Crystal, Method, Remark, Result
"a-Hf–Si–Zr–O (22.7 at.% Hf, 6.3 at.% Si, 4.3 at.% Zr and 66.7 at.% O)", r²SCAN+rVV10, a learned potential made the glass, mass density (ρ) 7.468 g/cm^3; modulus of elasticity 130 GPa; avg. CN of cations 5.88; mean bond distance 2.042 angstrom; energy of formation from the elements -3.56 eV per atom
a-AsTeSe (atomic ratio As:Te:Se = 23:50:26.9), a learned potential, -, mass density (ρ) 5.128 g/cm^3; number density 30.17 atoms/nm³; average coordination 2.35
"a-Si–Sr–O–N (32.2 at.% Si, 5.7 at.% Sr, 45.9 at.% O and 16.1 at.% N)", r²SCAN with HSE06's shift, a learned potential made the glass, calculated band gap energy by the Tauc method 5.49 eV; refractive index at 633 nm 1.648
"a-Hf–Sr–O–N (26.4 at.% Hf, 16.2 at.% Sr, 34.5 at.% O and 23 at.% N)", r²SCAN with HSE06's shift, a learned potential made the glass, calculated band gap energy by the Tauc method 3.55 eV; refractive index at 633 nm 2.192
"a-Hf–Mg–Al–La–O (22.6 at.% Hf, 5.1 at.% Mg, 4.7 at.% Al, 4 at.% La and 63.5 at.% O)", r2SCAN meta-GGA, a learned potential made the glass, static relative permittivity 19.1
"a-Sn–Zn–Mg–O (21.3 at.% Sn, 10.2 at.% Zn, 7.9 at.% Mg and 60.6 at.% O)", r2SCAN meta-GGA, a learned potential made the glass, static relative permittivity 14.5
"a-Ga–Zn–In–Sn–O (19.8 at.% Ga, 9.5 at.% Zn, 9.1 at.% In, 2.9 at.% Sn and 58.7 at.% O)", r2SCAN meta-GGA, a learned potential made the glass, static relative permittivity 13.4
"a-Hf–Ti–Sc–O (23.1 at.% Hf, 7.5 at.% Ti, 3.4 at.% Sc and 66.1 at.% O)", r2SCAN meta-GGA, a learned potential made the glass, static relative permittivity 23.2
amorphous Ta71Zr18Al6Si5 oxide, r²SCAN with HSE06's shift, a learned potential made the glass, calculated band gap energy by the Tauc method 4.72 eV; refractive index at 633 nm 2.054
"a-Hf–Ta–Ba–O (19.8 at.% Hf, 10.1 at.% Ta, 2.6 at.% Ba and 67.5 at.% O)", r²SCAN+rVV10, a learned potential made the glass, mass density (ρ) 8.643 g/cm^3; modulus of elasticity 128 GPa; avg. CN of cations 6.48; mean bond distance 2.155 angstrom; energy of formation from the elements -3.49 eV per atom
"a-Ta–Al–Hf–O (17.4 at.% Ta, 10.6 at.% Al, 4.2 at.% Hf and 67.8 at.% O)", r²SCAN with HSE06's shift, a learned potential made the glass, calculated band gap energy by the Tauc method 4.85 eV; refractive index at 633 nm 1.990
"a-Hf–Al–O (24.3 at.% Hf, 10.9 at.% Al and 64.9 at.% O)", r²SCAN with HSE06's shift, a learned potential made the glass, calculated band gap energy by the Tauc method 5.65 eV; refractive index at 633 nm 1.993